Simulation summary

When Zr3CN2 [C2/m] (C2/m order with 50% unlike pairs) is calculated with PET-OMAD-S (machine-learned potential), the ΔE relative to the C2/m ordered structure (44% unlike pairs) is 2.591 meV per atom.

When Ta2TiW [C2/m] (C2/m order with 67% unlike pairs) is calculated with PET-OMAD-S (machine-learned potential), the ΔE relative to the C2/m ordered structure (44% unlike pairs) is -3.763 meV per atom.

We ran r²SCAN on C3HfNb2 [C2/m] (C2/m order with 39% unlike pairs) (remark: doubtful: it includes the strain energy of another functional's geometry) and found that its ΔE relative to the C2/m ordered structure (44% unlike pairs) is 4.663 meV per atom.